Computed values

GFN1-xTB (tight binding) predicts that tungsten molybdenum sulfide (W₃MoS₈) (Imm2) has a conduction-band effective mass of 0.83 mₑ.
DFT (LDA) predicts that demicheleite-(Cl) (bismuth sulfide chloride) (-0.5% biaxial strain in the (001) plane) has a conduction-band effective mass of 0.77 mₑ.
optB88-vdW gives Pb8S3Se5 (Pm) (remark: doubtful) a conduction-band effective mass of 0.14 mₑ.
GLLB-SC gives magnesium cadmium mercury telluride (Mg₂CdHgTe₄) (Cm) (+2% biaxial strain in the (010) plane, other dimensions held) a conduction-band effective mass of 0.14 mₑ.